crystal & space group & case & measured & theory & remark & result \\
\hline
Nb3Te2 & I4/mmm & - & - & r²SCAN & - & ρ(300 K) 35.5 micro-ohm cm \\
Mg3Te2Se & Cc, no. 9 & - & - & AMSET without the carriers' screening of phonons (r2SCAN's bands fitted to HSE06's, with spin-orbit coupling) & - & μ_e (AMSET, 600 K) 81 cm²/Vs; n-type PF_max at 600 K calculated with AMSET 5.5 μW/(cm K²); thermoelectric power from AMSET for 10¹⁹ electrons/cm³ at 600 K -193 μV/K; maximum figure of merit zT under electron doping at 600 K using an assumed lattice thermal conductivity 0.19; AMSET-calculated n-type mobility at 600 K along the axis with the second-highest mobility 79 cm²/Vs; intrinsic electron–polar-phonon scattering rate at 600 K 98.6 per ps \\
SrAl2Si2 & P-3m1, no. 164 & - & - & r²SCAN & - & magnetization M 0.00 μB per atom \\
VSbO4 & I41/amd, no. 141 & - & VSbO4 (P42/mnm): density 5980 kg/m³, or 5.98 g/cm³ & r2SCAN+rVV10 & - & crystal density 4.90 g/cm3; energy above the convex hull of competing phases 124 meV atom⁻¹; cohesive energy of the solid 5.21 eV/atom \\
Tm5Pt2Te2 & Cmce & - & - & r²SCAN & without scattering by electrons; metallic, and in good metals electrons carry most of the heat; the lattice part leaves out scattering by electrons, so may be too high & a-axis lattice thermal conductivity at 300 K (r2SCAN, phonon BTE) 1.02 W/m-K; r2SCAN lattice thermal conductivity κ_L in the b direction at 300 K from the phonon Boltzmann equation 1.10 W/m-K; lattice thermal conductivity along the c axis at 300 K (BTE, r2SCAN) 1.14 W/m-K; r2SCAN-BTE orientationally averaged lattice thermal conductivity at 300 K in the isotopically pure limit 1.09 W/m-K; lattice thermal conductivity along the most conductive direction at 300 K (BTE, r2SCAN) 1.14 W/m-K \\
mullite-type Bi2Al4O9 & - & - & - & r²SCAN & - & lattice thermal conductivity along the most conductive direction at 300 K (BTE, r2SCAN) 9.46 W/m-K \\
TaGeSi & P3212 & (11-21) surface & - & r²SCAN & - & E_surf 1.72 J m⁻² \\
Zr5AlSn2 & I4/mcm, no. 140 & - & - & r²SCAN & - & crystal density 6.85 g/cm3; energy above the convex hull of competing phases -20 meV atom⁻¹; cohesive energy of the solid 5.41 eV/atom; density of states at the Fermi level 0.83 per eV per atom \\